Calculated properties

ωB97M-V/SMD//B3LYP-D4 with 12 explicit outer waters and a learned potential's vibrations predicts that the aqueous conversion of [Co(C2H7NO)2(H2O)2]³⁺ (octahedral, singlet, ligand bound by 2 alcohol OH and 2 amine N, protonated at coordinated alcohol O ×2) to [Co(C2H7NO)2(H2O)3]³⁺ (octahedral, singlet, ligand bound by 1 alcohol OH and 2 amine N, protonated at alcohol O and coordinated alcohol O) (balanced by liquid water; ligand, in any protonation state: ethanolamine) (remark: not checked against measurements; unsure by about 10 kJ/mol) has a standard-state Gibbs free energy change (25 °C) of 46.0 kJ mol⁻¹.
optB88-vdW on rev-vdW-DF2 geometries gives an ordered monolayer of the amine C4H11N (R-NH2 → RNH2*, R = butyl) on clean RuAl(110) surface (1-molecule cell, 3.99 molecules/nm²) (remark: not checked against measurements; r2SCAN+rVV10's magnetism here may be an artefact) a monolayer formation energy per molecule from the uncoated substrate and the vapor (negative values favorable) of -1.39 eV.
LAK on r2SCAN geometries predicts that Nb-substituted R3m InGaZnO4 (In-site fraction 6.25%, dopant density 7.7×10²⁰ cm⁻³) (Ga, Zn in separate layers, ordered array of neutral dopants, undoped-host r2SCAN cell, site point group 3m, SOC off) (remark: not checked against measurements; another form is close in energy, and other methods may prefer it) has a shift ΔE of the lowest CBM-derived majority-spin level upon doping of 0.003 eV, a majority-spin spectral weight of the lowest CBM sublevel of 88 %, a doping-induced shift of the second-lowest majority-spin CBM sublevel of 0.322 eV and a SW of the second-lowest conduction-band-edge sublevel, majority spin of 11 %.
rev-vdW-DF2 predicts that the band of the antisymmetric N-C stretch of CH3 bonded to N (mixed with the rock of CH3 bonded to N; the lower in wavenumber of 2 such; one mode per cell) at the reacting site after the step SiMe3(NMe2) → SiMe3* + NMe2* on bare Cu(111) (0.9 nm² cell) (remark: not checked against measurements; the product may have lower forms) has an integrated IR absorption intensity per cell, polarised along the surface normal of 0.0 km/mol.
r2SCAN ΔSCF on HSE06 geometries predicts that a C atom (bonded to 1 H at 1.10 Å and 3 Si at 1.85 to 1.86 Å; bonded to the added H; 0.7 Å into the 4H-SiC from the interface) at a Si vacancy with added 2 H (charge -1; spin moment 1 μB; 2.1 Å into the 4H-SiC from the interface) in a stack of SiO2/4H-SiC(11-20) (remark: atoms' shifts narrowly missed their lab check; one small model of the interface; the mean of any spin-split line) has a defect-induced shift in the C 1s binding energy of the same atom of -0.59 eV.
HSE06-D3(BJ)//r2SCAN+rVV10 gives the etch step (*N)2(*NH)SiF + HF(g) + NH3(g) → (*N)(*NH)SiF2 + *NH + NH3(g) (HF breaking the Si-N back bond (to *N), with NH3 as the proton's relay) on (0001)-oriented β-Si3N4 capped with F and NH at respective areal densities of 6.0 and 6.0 per nm² (1.50 nm² surface cell) (remark: not checked against measurements) an E_coads (both molecules before reaction, negative when bound) of -1.13 eV.
DFT-PBEsol predicts that Zn and Ge co-doped wurtzite GaN (12.5% and 12.5% of cation sites, respectively) (zero external stress, random alloy modelled by one Ga36Zn6Ge6N48 SQS, no domain walls) (remark: not checked against measurements) has a piezoelectric stress coefficient e33 of 0.69 C m⁻², a piezoelectric stress coefficient e31 of -0.42 C m⁻², a piezoelectric stress coefficient e15 of -0.28 C m⁻² and an effective thin-film piezoelectric coefficient e31,f of -0.60 C m⁻².
DFT-HSE06 predicts that a Si vacancy with added H near the interface of Si3N4 on Si(001) (1.2 Å into the Si from interface 1) (remark: one site in one model; a metastable level; the passivant doesn't stay bonded at the defect; includes a wider rearrangement of the stack; its rebonding leaves an atom further out short of a bond; its depth differs with its charge; this method missed its lab check) has a +1/0 CTL with respect to the VBM of Si of 0.27 eV.
transition-state theory on RPBE//r2SCAN+rVV10 predicts that the reaction O-H* + GaMe3 → O-GaMe2* + CH4 (first ligand exchange) on hydroxylated Al2O3(0001) of the α phase, with 5.1 terminal and 5.1 bridging OH groups per nm² (1.37 nm² supercell) (remark: r2SCAN+rVV10 missed its lab check on barriers) has a log10 of the gas-surface reaction rate per available site (s⁻¹) at a reactant partial pressure of 1 Torr and 100 °C of -14.6, a log10 of the gas-surface reaction rate per available site (s⁻¹) at a reactant partial pressure of 1 Torr and 200 °C of -11.8, a log10 of the gas-surface reaction rate per available site (s⁻¹) at a reactant partial pressure of 1 Torr and 300 °C of -9.8 and a log10 of the gas-surface reaction rate per available site (s⁻¹) at a reactant partial pressure of 1 Torr and 400 °C of -8.5.
r2SCAN+rVV10 gives the reaction O-H* + Hf(NMe2)4 → O-Hf(NMe2)3* + HNMe2 (first ligand exchange) on monoclinic HfO2(-111) hydroxylated to 2.3 terminal OH/nm² and 2.3 bridging OH/nm², with 2.3 H2O/nm² (1.31 nm² supercell) (remark: this method missed its lab check on barriers; a barrierless path may exist) a barrier height ΔE‡ referenced to the adsorbed reactant state of 0.01 eV, a ΔE_TS (vs. separated reactants) of -1.86 eV and an activation barrier for the reverse reaction, starting from the adsorbed products of 1.13 eV.
HSE06-D3(BJ)//r2SCAN+rVV10 gives the reaction O-H* + SiH2Cl2 → O-SiH2Cl* + HCl (first ligand exchange) on hydroxylated C-type (bixbyite) In2O3(111) with 3.4 bridging OH per nm² (1.78 nm² supercell) (remark: r2SCAN+rVV10 missed its lab check on barriers; a higher saddle may lie on the way; other bonds change too; the saddle covers only part of the step) a largest energy rise from any state to any later state along the reaction coordinate, including product desorption of 1.08 eV.
DFT-PBEsol predicts that monoclinic (P21/c) ZrO2 (clamped to the polar phase's (011) plane at 0% biaxial strain, in its own lowest orientation) (remark: not checked against measurements) has a film energy relative to the polar orthorhombic phase (Pca2_1) film of 51.5 meV per formula unit.